Simulation summary

Ni5PdTe12 (C2/m) by r2SCAN+rVV10 => occupation n_3d per Ni atom 8.8, occupied Ni 3d band centre relative to EF -2.65 eV, occupation n_4d per Pd atom 9.1, occupied Pd 4d band centre relative to EF -4.09 eV, occupation n_5s per Te atom 1.9, occupied Te 5s band centre relative to EF -11.79 eV
LaAgCdAs2 (P3m1, trigonal) by DFT (r2SCAN) => occupation n_5d per La atom 2.0, occupation n_4f per La atom 0.2, mean energy of the filled lanthanum 4f states measured from the valence band edge -1.52 eV, occupation n_4d per Ag atom 9.8, mean energy of the filled silver 4d states measured from the valence band edge -4.52 eV, occupation n_4d per Cd atom 10
VGe2 (I4/mcm, tetragonal) by DFT (r2SCAN) => occupation n_3d per V atom 4.0, occupied V 3d band centre relative to EF -1.65 eV, occupation n_4s per Ge atom 1.5, occupied Ge 4s band centre relative to EF -8.04 eV, occupation n_4p per Ge atom 2.6, occupied Ge 4p band centre relative to EF -3.15 eV
ZnMn2(PO4)2·H2O (P21/c, monoclinic) by r2SCAN+U => occupation n_3p per P atom 1.0, mean energy of the filled phosphorus 3p states measured from the valence band edge -6.09 eV, occupation n_2p per O atom 5.1, mean energy of the filled oxygen 2p states measured from the valence band edge -4.09 eV
La4SiSbS2 (P2/m, monoclinic) by r2SCAN+rVV10 => occupation n_5s per Sb atom 1.4, occupied Sb 5s band centre relative to EF -9.01 eV, occupation n_5p per Sb atom 3.6, occupied Sb 5p band centre relative to EF -2.16 eV, occupation n_3p per S atom 4.6, occupied S 3p band centre relative to EF -4.18 eV
RbCoBr2F (P21/m, monoclinic) by r2SCAN+U+rVV10 => occupation n_2p per F atom 5.8, mean energy of the filled fluorine 2p states measured from the valence band edge -2.78 eV
ScCu2Ge2 (P4/nmm, tetragonal) by DFT (r2SCAN) => occupation n_4p per Ge atom 3.3, occupied Ge 4p band centre relative to EF -3.67 eV
Pd8PtZn2 (C2/m) by DFT (r2SCAN) => occupation n_4d per Pd atom 9.4, occupied Pd 4d band centre relative to EF -2.59 eV, occupation n_5d per Pt atom 9.1, occupied Pt 5d band centre relative to EF -3.05 eV, occupation n_3d per Zn atom 10, occupied Zn 3d band centre relative to EF -6.97 eV
V2O3F3 (P1, triclinic) by r2SCAN+U => occupation n_3d per V atom 2.8, mean energy of the filled vanadium 3d states measured from the valence band edge -4.00 eV, occupation n_2p per O atom 4.6, mean energy of the filled oxygen 2p states measured from the valence band edge -3.37 eV, occupation n_2p per F atom 5.6, mean energy of the filled fluorine 2p states measured from the valence band edge -4.41 eV
CrPO4 (Pnma) by r2SCAN+U => occupation n_3d per Cr atom 4.0, mean energy of the filled chromium 3d states measured from the valence band edge -2.47 eV, occupation n_3p per P atom 1.0, mean energy of the filled phosphorus 3p states measured from the valence band edge -6.05 eV, occupation n_2p per O atom 5.0, mean energy of the filled oxygen 2p states measured from the valence band edge -3.89 eV
CaGdNi2P2 (P63/mmc, hexagonal) by DFT (r2SCAN) => occupation n_5d per Gd atom 2.1, occupation n_4f per Gd atom 7.1, occupied Gd 4f band centre relative to EF -5.04 eV, occupation n_3d per Ni atom 8.9, occupied Ni 3d band centre relative to EF -1.88 eV, occupation n_3p per P atom 4.2
Ba2PdCuBi2 (P-6m2, hexagonal) by r2SCAN+rVV10 => occupation n_5p per Ba atom 6.0, occupied Ba 5p band centre relative to EF -13.48 eV, occupation n_4d per Pd atom 9.5, occupied Pd 4d band centre relative to EF -2.37 eV, occupation n_3d per Cu atom 9.8, occupied Cu 3d band centre relative to EF -2.47 eV
BaCdP2O7 (P-1) by DFT (r2SCAN) => occupation n_2p per O atom 5.1, mean energy of the filled oxygen 2p states measured from the valence band edge -2.59 eV
Mo2Sb2O11 (R-3m) by r2SCAN+rVV10 => occupation n_2p per O atom 4.9, mean energy of the filled oxygen 2p states measured from the valence band edge -2.50 eV
Pt2RhGe (P4/mmm, tetragonal) by DFT (r2SCAN) => occupation n_4p per Ge atom 2.6, occupied Ge 4p band centre relative to EF -5.34 eV
YNi9In2 (P4/mbm) by DFT (r2SCAN) => occupation n_4d per Y atom 2.3, occupied Y 4d band centre relative to EF -2.78 eV, occupation n_3d per Ni atom 8.8, occupied Ni 3d band centre relative to EF -2.12 eV, occupation n_5s per In atom 1.2, occupied In 5s band centre relative to EF -6.80 eV
BaSnO3 (R-3) by DFT (r2SCAN) => occupation n_5p per Ba atom 5.9, mean energy of the filled barium 5p states measured from the valence band edge -10.43 eV, occupation n_5s per Sn atom 0.7, mean energy of the filled tin 5s states measured from the valence band edge -5.51 eV, occupation n_5p per Sn atom 0.9, mean energy of the filled tin 5p states measured from the valence band edge -2.97 eV
Cs6Au2HCl3 (C2/m, monoclinic) by r2SCAN+rVV10 => occupation n_5p per Cs atom 6.0, mean energy of the filled cesium 5p states measured from the valence band edge -8.03 eV, occupation n_5d per Au atom 10, mean energy of the filled gold 5d states measured from the valence band edge -1.89 eV, occupation n_1s per H atom 1.6, mean energy of the filled hydrogen 1s states measured from the valence band edge -0.04 eV
La2CoO5 (Pnma) by r2SCAN+U => occupation n_2p per O atom 4.8, occupied O 2p band centre relative to EF -1.92 eV
AcMnGeO5 (C2/c, monoclinic) by r2SCAN+U => occupation n_4s per Ge atom 0.5, mean energy of the filled germanium 4s states measured from the valence band edge -7.25 eV, occupation n_4p per Ge atom 0.9, mean energy of the filled germanium 4p states measured from the valence band edge -4.28 eV, occupation n_2p per O atom 4.9, mean energy of the filled oxygen 2p states measured from the valence band edge -2.60 eV
Co3IrTe8 (C2/m, monoclinic) by r2SCAN+rVV10 => occupation n_3d per Co atom 8.0, occupied Co 3d band centre relative to EF -1.59 eV, occupation n_5d per Ir atom 8.1, occupied Ir 5d band centre relative to EF -2.93 eV, occupation n_5s per Te atom 1.9, occupied Te 5s band centre relative to EF -11.56 eV
C14H16CdN10O8 (P-1, triclinic) by r2SCAN+rVV10 => occupation n_4d per Cd atom 10, mean energy of the filled cadmium 4d states measured from the valence band edge -6.00 eV, occupation n_2p per C atom 2.6, mean energy of the filled carbon 2p states measured from the valence band edge -5.06 eV, occupation n_2p per O atom 4.9, mean energy of the filled oxygen 2p states measured from the valence band edge -3.45 eV
K3NiPd3O8 (C2/m, monoclinic) by r2SCAN+U => occupation n_2p per O atom 5.0, mean energy of the filled oxygen 2p states measured from the valence band edge -3.50 eV
YPt2GaSi (P4/nmm, tetragonal) by DFT (r2SCAN) => occupation n_4d per Y atom 2.0, occupied Y 4d band centre relative to EF -2.84 eV, occupation n_5d per Pt atom 9.0, occupied Pt 5d band centre relative to EF -4.19 eV, occupation n_4s per Ga atom 1.1, occupied Ga 4s band centre relative to EF -7.03 eV